[DFT-r2SCAN] GeSi₉ [Cm, monoclinic], P atom occupying a Si lattice site (site 8 of 9), 1 in every 27 substituted: lattice constant a = 12.77 Å, lattice constant b = 3.864 Å, lattice constant c = 9.415 Å, mean distance from the doped site to its 4 nearest neighbours = 2.341 Å, change in volume per atom = -0.846 %
[DFT-PBE] TiBrCl [P4/nmm]: lattice constant a = 4.579 Å, lattice constant c = 6.455 Å, density = 4.005 g/cm³, mean distance to the nearest neighbour = 2.790 Å, shortest distance between two atoms = 2.766 Å
[rigid-ion Morse (force field)] rutile SnO₂ (100), film thickness 14.5 Å: surface energy = 2.20 J/m2
[WC] HfTaNbC₃ [P3m1, trigonal], neutral vacant C site (next to 3 Hf and 3 Ta), periodic cell with 24 atoms: density of states within about 0.4 eV of the Fermi level = 0.318 states/eV per atom